First-principles data

According to DFT (r2SCAN), LiGaS2 (Pna21) has a P_sp of 61.1 μC/cm2, an upper limit of the energy barrier to polarisation reversal of 146 meV atom⁻¹, a polar well depth ΔE per atom (upper bound) of 146 meV atom⁻¹, an upper bound on the ideal switching field of 37.0 MV/cm and an E_nonpolar − E_polar of 146 meV atom⁻¹.